Calculated properties

Cr2AlB (space group P63/mmc), +1.6% uniaxial strain along [11-20] / r²SCAN / calculated bandgap 0.00 eV
MnNaSb (space group P4/nmm) / B3LYP / calculated bandgap 2.19 eV
SiO2 (space group I-42d), +1% uniaxial strain along [110] / HISS / calculated bandgap 8.49 eV; vs experiment: unstrained SiO2 (quartz, P3121): band gap = 9.0 eV (approximate)
CCa2IrZn (space group P4/mmm) / HSEsol / calculated bandgap 0.00 eV
Al3B2P5 (space group R3m) / PBE0+SOC / calculated bandgap 2.29 eV
Mo2Si (space group P4/nmm), on the lattice of Ti2Si / BEEF-vdW / calculated bandgap 0.00 eV
NiSiZr2 (space group P21/m) / HSE / calculated bandgap 0.00 eV
ScIn2N3 (space group P-3m1) / r²SCAN+rVV10 / calculated bandgap 1.65 eV